aluminum nitride (AlN), aluminum vacancy defect adjacent to a hydrogen interstitial defect (Vac(Al)–H(i)), charge +1, spin 3/2, about Cs symmetry, nucleus: Al with 4 N at 1.87 to 1.88 Å, 1.88 Å from the atom with the most spin, mean of 2 alike, the lower in isotropic coupling's size of 2 such | DD-PBE0 on HSE06 geometries (remark: a state with opposed spins is lower; the ground state is unsure; the isotropic part lacks core polarization) | isotropic hyperfine parameter a for ²⁷Al -9.29 MHz | axial hyperfine coupling constant b of ²⁷Al with A∥ = a + 2b 0.42 MHz